formula; space group; functional; result
Sc2PtGe2; P4/mbm; r2SCAN; "mean Bader charge (Sc) 1.51 e; mean Bader charge (Pt) -1.42 e; mean Bader charge (Ge) -0.80 e"
orthorhombic Cs2RhSe2; Immm, #71; r2SCAN+rVV10; net magnetic moment 0.20 μB/atom
tetragonal Ru2ZnAl3; P4/mmm, #123; r2SCAN; "field gradient Vzz (Ru) 0.44 ×10²¹ V/m²; field gradient's asymmetry (Ru) 0.00; quadrupole coupling size (Ru) 4.85 MHz; highest NQR line (Ru) 1.45 MHz; field gradient Vzz (Zn) -6.63 ×10²¹ V/m²; field gradient's asymmetry (Zn) 0.00"
monoclinic Rb4AuHCl2; P2/m, #10; r2SCAN+rVV10 shifted to the HSE06 gap; "refractive index at 589 nm (nearly perpendicular to the bc plane) 1.75; refractive index at 589 nm (at 3° from c) 1.77; refractive index at 589 nm (along b) 1.78"
monoclinic La2IrSn3; Cm, #8; r2SCAN; "reflectance (450 nm) 49 %; reflectance (550 nm) 51 %; reflectance (633 nm) 53 %; reflectance (650 nm) 53 %"
orthorhombic Ir2SnSi; Pmmn, #59; r2SCAN; "unscreened plasma energy of free electrons 5.49 eV; least unscreened plasma energy over polarisations 4.35 eV; lowest plasmon 20.85 eV; plasmonic quality −ε1/ε2 at 633 nm 0.07; sunlight absorbed by an opaque piece 45 %; daylight through a 10 nm film 30 %"
orthorhombic La4GeSi3; Pmm2, #25; r2SCAN; "resistivity times mean free path along worst axis 61.5 ×10⁻¹⁶ Ω m²; spin polarisation of current 1 %"
LiSb3O4Br2; Amm2; r2SCAN; "hole mass (along b) 0.64 m_e; hole mass (along a) 1.0 m_e; hole mass (along c) 3.0 m_e"